Simulation summary

ordered GaP0.875As0.125 in Fmm2, P-site Sb (Sb_P) (site 3 of 3), substituted fraction x = 1/14 | SevenNet-0 (machine-learned potential) | substitution energy 0.79 eV
MgSc3Ru2 in P4/mmm, Ru-site Ir (Ir_Ru), substituted fraction x = 1/8 | PBEsol | substitution energy -1.00 eV
PdHgRh2O6 in Cmmm, O-site Cl (Cl_O) (2-fold site), substituted fraction x = 1/18 | PBEsol | substitution energy 1.51 eV
Pb3CdSSe3 in P1, Ag substituting for Cd, 1 in 4 | PET-OMat-S (machine-learned potential) | substitution energy 1.01 eV
V3Al in P4/mmm, vanadium-site Cr (Cr_V) (9-fold site), substituted fraction x = 1/24 | r2SCAN | substitution energy 0.65 eV
ZrTiSn2S8 in P2/m, S-site P (P_S) (next to 2 Sn and 1 Ti), substituted fraction x = 1/16 | r²SCAN+D3(BJ) | substitution energy 2.34 eV
TiAgZn6 in P4/mmm, Zn-site Li (Li_Zn) (next to 2 Ag, 2 Ti and 8 Zn), substituted fraction x = 1/24 | PBEsol | substitution energy -0.11 eV
Bi2Te3-type indium sesquitelluride in R-3m, In-site Ti (Ti_In), substituted fraction x = 1/14 | r2SCAN (remark: doubtful: it includes the strain energy of another functional's geometry) | substitution energy -1.25 eV
HgZn2S2Te in P3m1, Sb substituting for Te (next to 4 Zn), 1 in 8 | r²SCAN+rVV10 | substitution energy 1.35 eV
La2Pt2In in P4/mbm, In-site Pb (Pb_In), substituted fraction x = 1/6 | PET-OMat-S (machine-learned potential) | substitution energy 0.16 eV
PdSn6Bi2 in P31m, Bi-site Cd (Cd_Bi), substituted fraction x = 1/6 | optB88-vdW (remark: doubtful: it includes the strain energy of another functional's geometry) | substitution energy -0.02 eV
Sc8C5 in C2/m, Sc-site Hf (Hf_Sc) (site 2 of 3), substituted fraction x = 1/16 | PET-MAD-S 1.6 (machine-learned potential) | substitution energy -0.39 eV
Sc5InN6 in P2/m, Sc-site Al (Al_Sc) (site 3 of 3), substituted fraction x = 1/10 | PBEsol | substitution energy 2.14 eV
Nb4IrPd3Si4 in Pm, Zr substituting for Nb (site 3 of 4), 1 in 8 | PET-OMAD-S (machine-learned potential) | substitution energy -0.90 eV
Ga6PAs2Sb3 in P1, Sb-site Si (Si_Sb) (site 3 of 3), substituted fraction x = 1/6 | optB88-vdW (remark: doubtful: it includes the strain energy of another functional's geometry) | substitution energy 0.46 eV
ordered Mg0.75Hg0.25Se in P-43m, Se-site Sb (Sb_Se), substituted fraction x = 1/16 | HSE06 (remark: doubtful: it includes the strain energy of another functional's geometry) | substitution energy 3.31 eV